According to GGA-PBEsol, Mg$_\text{Ti}$ in Co$_{3}$Ru$_{3}$WTi (P-4m2) (1 of 4 replaced) has a density of states within about 0.4 eV of the Fermi level of 1.158 states/eV per atom. At the MACE-MPA-0 (machine-learned potential) level, In substituting for Zn (site 2 of 2) in Zn2SnGeO6 (R3) (1 in 8) shows a substitution energy of 0.08 eV. At the PET-OMat-S (machine-learned potential) level, Sb$_\text{S}$ in ordered GaTe$_{0.25}$Se$_{0.5}$S$_{0.25}$ (P3m1) (1 of 4 replaced) (remark: doubtful: it includes the strain energy of another functional's geometry) shows a substitution energy of 1.51 eV. At the GW (G0W0 from r2SCAN) level, TiRb$_{2}$Cl$_{4}$Br$_{2}$ (I4/mmm) shows a calculated smallest direct gap of 4.564 eV. According to GGA-PBEsol, Si substituting for Al (next to 9 Al and 3 Cu) in CoCuAl4 (P3m1) (1 in 16) has a density of states within about 0.4 eV of the Fermi level of 0.494 states/eV per atom, a spin polarisation near the Fermi level of -14.35 %, a net spin moment of the cell of 2.339 μB and a largest spin moment on one atom of 0.625 μB. At the HSE06+D3 level, a nanosheet of ordered Sb$_{2}$S$_{0.5}$Te$_{2.5}$ (C2/m) (1 monolayer) shows an ionization energy of 5.06 eV. According to r²SCAN, neutral O$_\text{i}$ in CrN$_{2}$ (P6$_{3}$/mmc) (calculated in a cell of 54 atoms) has a largest shift of a host atom of 0.478 Å. According to r²SCAN, W substituting for Pd (next to 5 Pd and 5 Ti) in Ti3Pd5 (P4/mmm) (1 in 20) has a density of states within about 0.4 eV of the Fermi level of 0.796 states/eV per atom. At the r²SCAN level, Co$_\text{Ni}$ in NiPd$_{3}$ (I4/mmm) (1 of 8 replaced) shows a substitution energy of -0.13 eV. According to MACE-MPA-0 (machine-learned potential), Ta substituting for Cr in C11b Cr2Al (I4/mmm) (1 in 18) has a substitution energy of 0.77 eV. According to vdW-DF2, Cu$_{2}$NiCo$_{3}$ (P-6m2) has a density of states within about 0.2 eV of the Fermi level of 0.937 states/eV per atom, a spin polarisation near the Fermi level of -58.31 % and a largest spin moment on one atom of 1.587 μB. According to GGA-PBEsol, the AuAsTe (001) surface (C2/m) (film thickness 11.8 Å) (remark: doubtful) has a density of states within about 0.2 eV of the Fermi level of 0.358 states/eV per atom. According to r²SCAN, As substituting for O (site 2 of 3) in Ca3MgO4 (Pmmm) (1 in 16) has a net spin moment of the cell of 1 μB and a largest spin moment on one atom of 0.468 μB. According to GGA-PBEsol, the ordered Hg$_{0.2}$Zn$_{0.8}$S$_{0.6}$Se$_{0.4}$ (100) surface (Imm2) (film thickness 7.9 Å) has a calculated smallest direct gap of 1.509 eV. According to PET-OMat-S (machine-learned potential), neutral Vac$_\text{Ga}$ (next to 4 Sb) in ordered In$_{0.6}$Ga$_{0.4}$P$_{0.4}$Sb$_{0.6}$ (Cm) (30-atom supercell, referenced to the pure elements) has a formation energy of 1.66 eV. According to HSE, the (10-10) surface of TaWGe (P-62m) (6.1 Å film) has a work function of 4.72 eV.